First-principles data

DFT (PBEsol) run on α-cristobalite SiO2(101) surface with 4.9 single silanol groups per nm², band of the rock of CH3 bonded to Si (mixed with the antisymmetric Si-C stretch of CH3 bonded to Si; the 2nd highest in wavenumber of 3 such; 2 modes per cell) at the reacting site before the step O-SiMe3* + AlCl3 → O-AlCl2* + SiMe3Cl (earlier: SiMe3(NMe2) binds at O-H and loses NMe2 as HNMe2), simulation cell of 1.6 nm² (remark: not checked against measurements) finished: IR band intensity per simulation cell (electric field along the surface normal) = 0.4 km/mol
r2SCAN+rVV10 run on (110)-oriented silicon with hydrogen surface termination outside the reaction site, band of the bend of GeH bonded to Ge and two Si (2 modes per cell) at the reacting site after the step Si2H6(g) → Si2H5* + H* (at two bonded surface atoms (bare Ge and bare Ge)), simulation cell of 1.3 nm² (remark: not checked against measurements; the product may have lower forms) finished: IR band intensity per simulation cell (electric field along the surface normal) = 1.0 km/mol